Simulation summary

Mg2Ir5ZnB2 in P4/mbm, r2SCAN structure by PBEsol -> product ρλ of resistivity and mean free path (constant mean free path, along a) 19.7 ×10⁻¹⁶ Ω m², product ρλ of resistivity and mean free path (constant mean free path, along c) 7.03 ×10⁻¹⁶ Ω m², product ρλ of resistivity and mean free path (constant mean free path, from the conductivity's mean over directions) 12.3 ×10⁻¹⁶ Ω m²
B2 LuAu, cell and coordinates from the r²SCAN meta-GGA by HSE06 -> product ρλ of resistivity and mean free path (constant mean free path) 10.8 ×10⁻¹⁶ Ω m²
YCoGa5 in P4/mmm, r2SCAN structure by r2SCAN -> product ρλ of resistivity and mean free path (constant mean free path, along a) 14.0 ×10⁻¹⁶ Ω m², product ρλ of resistivity and mean free path (constant mean free path, along c) 27.4 ×10⁻¹⁶ Ω m², product ρλ of resistivity and mean free path (constant mean free path, from the conductivity's mean over directions) 16.7 ×10⁻¹⁶ Ω m²
SrRu2As2 in I4/mmm, cell and coordinates from the r²SCAN meta-GGA by r2SCAN -> product ρλ of resistivity and mean free path (constant mean free path, along a) 22.7 ×10⁻¹⁶ Ω m², product ρλ of resistivity and mean free path (constant mean free path, along c) 23.6 ×10⁻¹⁶ Ω m², product ρλ of resistivity and mean free path (constant mean free path, from the conductivity's mean over directions) 23.0 ×10⁻¹⁶ Ω m²
Heusler LiNi2Sn, cell and coordinates from the r²SCAN meta-GGA by r2SCAN (remark: the lattice has imaginary phonons at 295 K in one or more functionals) -> product ρλ of resistivity and mean free path (constant mean free path) 7.32 ×10⁻¹⁶ Ω m²
Hf2Al3 in Fdd2, DFT-r2SCAN optimised structure, c_0 < a_0 < b_0 by PBEsol -> product ρλ of resistivity and mean free path (constant mean free path, along a) 20.7 ×10⁻¹⁶ Ω m², product ρλ of resistivity and mean free path (constant mean free path, along b) 25.9 ×10⁻¹⁶ Ω m², product ρλ of resistivity and mean free path (constant mean free path, along c) 13.7 ×10⁻¹⁶ Ω m², product ρλ of resistivity and mean free path (constant mean free path, from the conductivity's mean over directions) 18.7 ×10⁻¹⁶ Ω m²
C40 VSi2 in P6222 by TASK (remark: not checked against measurements) -> product ρλ of resistivity and mean free path (constant mean free path, along a) 19.0 ×10⁻¹⁶ Ω m², product ρλ of resistivity and mean free path (constant mean free path, along c) 17.4 ×10⁻¹⁶ Ω m², product ρλ of resistivity and mean free path (constant mean free path, averaged over directions) 18.4 ×10⁻¹⁶ Ω m²
CaGa2 in P63/mmc, r2SCAN structure by LAK -> product ρλ of resistivity and mean free path (constant mean free path, along a) 68.8 ×10⁻¹⁶ Ω m², product ρλ of resistivity and mean free path (constant mean free path, along c) 143 ×10⁻¹⁶ Ω m², product ρλ of resistivity and mean free path (constant mean free path, from the conductivity's mean over directions) 83.1 ×10⁻¹⁶ Ω m²